DFT results

NiRh2Pt6 [C2/m] by r2SCAN => product of resistivity and electron mean free path along the least favourable axis 18.2 ×10⁻¹⁶ Ω m²
Ca3Al4Si2 [P-62m] by r2SCAN => product of resistivity and electron mean free path along the least favourable axis 24.4 ×10⁻¹⁶ Ω m²
Cr5Rh6Sb [C2/m] by r2SCAN => product of resistivity and electron mean free path along the least favourable axis 23.0 ×10⁻¹⁶ Ω m²
La3AsN [C2/m] by r²SCAN+rVV10 => product of resistivity and electron mean free path along the least favourable axis 86.5 ×10⁻¹⁶ Ω m²
MoCr2C [Cmcm] by r2SCAN => product of resistivity and electron mean free path along the least favourable axis 19.9 ×10⁻¹⁶ Ω m²
SrFeAl11 [C2/m] by r2SCAN => product of resistivity and electron mean free path along the least favourable axis 31.8 ×10⁻¹⁶ Ω m²
YNi4B [P6/mmm] by r2SCAN => product of resistivity and electron mean free path along the least favourable axis 26.3 ×10⁻¹⁶ Ω m²
La3Ni2Cu9 [Immm] by r2SCAN => product of resistivity and electron mean free path along the least favourable axis 32.7 ×10⁻¹⁶ Ω m²
Ni5Pt7 [Pmm2] by r2SCAN => product of resistivity and electron mean free path along the least favourable axis 19.6 ×10⁻¹⁶ Ω m², spin polarisation of the current 39 %
Y3Ir2PdAl3 [P-62m] by r2SCAN => product of resistivity and electron mean free path along the least favourable axis 33.3 ×10⁻¹⁶ Ω m²
La3Rh2Ge4 [C2/m] by r2SCAN => product of resistivity and electron mean free path along the least favourable axis 37.0 ×10⁻¹⁶ Ω m²
MgRh2Al10 [Cmcm] by r2SCAN => product of resistivity and electron mean free path along the least favourable axis 41.5 ×10⁻¹⁶ Ω m²